{"formula": "hydroxylated α-cristobalite SiO2(101) surface with a single-silanol density of 4.9 OH/nm²", "case": "etch step (*O)3Si(OH) + COF2(g) → (*O)3SiF + COF(OH)(g) (COF2 replacing OH), cell area 1.63 nm²", "xc": "ωB97M-V//r2SCAN+rVV10", "remark": "r2SCAN+rVV10 missed its lab check on barriers", "E_a from the adsorbed state [eV]": 1.28, "transition-state energy vs. reactants at infinite separation [eV]": 0.86, "reverse barrier from the adsorbed products [eV]": 2.25}
{"formula": "(2×1) Si(100) with one chlorine atom chemisorbed on each atom of the surface dimers", "case": "etch step (*Si)2(*SiCl)Si• + CF4(g) → (*Si)2(*SiCl)SiF + CF3(g) (the dangling bond taking F from CF4), in-plane cell area of 1.18 nm²", "xc": "r2SCAN+rVV10", "remark": "this method missed its lab check on barriers; semilocal DFT tends to lower or remove radicals' barriers", "E_a (from the adsorbed state) [eV]": 1.13, "relative TS energy (separated reactants = 0) [eV]": 0.96, "reverse barrier from the adsorbed products [eV]": 1.39, "overall activation energy (maximum energy rise from any state to any later state, desorption included) [eV]": 1.13}